DFT results

Q: What does r²SCAN+U shifted to the HSE06 gap give for Li₈Mn₄O₁₁ in #1?
A: The refractive index n at 19° from [010] (λ = 589 nm) is 2.10, the index of refraction at 9° to the a-axis for a wavelength of 589 nm is 2.24 and the refractive index (589 nm, nearly ⊥ ab plane) is 2.27.

Q: What does r²SCAN+rVV10 give for NiSeTe in #8?
A: The Ni 3d projected DOS at the Fermi level (states/eV per Ni atom) is 0.40, the Te 5s projected DOS at the Fermi level (states/eV per Te atom) is 0.012, the Te 5p projected DOS at the Fermi level (states/eV per Te atom) is 0.41 and the Se 4p projected DOS at the Fermi level (states/eV per Se atom) is 0.37.